First-principles data

crystal; system; theory; remark; shortest bond length C-H [Å]; longest bond length C-H [Å]; bond length C-N [Å]
clean AlN(10-10) surface; "C atom (in C9H17HfN2; bonded to 3 H and N; 2.7 Å above the adsorbate-free surface's top heavy atom; one of 2 alike) of reacted HfCp(NMe2)3 (split into C9H17HfN2 (on Al and N) and C2H6N (on Al)), θ = 0.59 nm⁻²"; r2SCAN+rVV10; other products may be lower; 1.08; 1.10; 1.48